| Crystal | Symmetry | System | Functional | Result |
|---|---|---|---|---|
| Hf$_3$InTi | Cmcm, No. 63 | - | r2SCAN | unscreened intraband plasma energy 2.62 eV; smallest eigenvalue of the unscreened plasma frequency tensor 1.92 eV; position of the lowest plasmon resonance 16.39 eV; plasmonic figure of merit −ε′/ε″ at 633 nm 0.14; fraction of incident sunlight absorbed by an opaque specimen 41 %; visible light transmission (VLT) through a 10 nm film 23 % |
| Co2Pt | C2/m | - | r2SCAN | nearest-neighbour Co–Co distance 2.40 Å; shortest Co–Pt bond length 2.61 Å |
| Fe$_7$O$_8$ | P$\bar{1}$, No. 2 | - | r²SCAN+U | calculated direct gap E$_g$^dir 1.02 eV |
| BaMg$_5$Si$_2$ | Immm, No. 71 | - | r2SCAN | barium 5p occupation number per atom 6.0; occupied Ba 5p band centre relative to E$_F$ -14.10 eV; silicon 3p occupation number per atom 4.4; occupied Si 3p band centre relative to E$_F$ -2.60 eV |
| AuIr$_2$Y$_3$ | P4/mmm, No. 123 | 193Ir Mössbauer spectrum | r2SCAN | Ir IS vs. Ir metal 1.51 mm/s |
| Cu$_2$MgSrZn | Imm2, No. 44 | - | r2SCAN | shortest Cu–Zn bond length 2.54 Å; shortest Mg–Cu bond length 2.60 Å; shortest Sr–Cu bond length 3.17 Å |
| ZrPd7Sb2 | I4/mmm | - | r2SCAN | avg. Bader vol. (Zr) 12.5 Å3; avg. Bader vol. (Pd) 18.3 Å3; avg. Bader vol. (Sb) 19.8 Å3 |
| TiTa3Mn8 | P3m1 | - | r2SCAN | maximum spin moment within an atomic sphere 2.77 μB |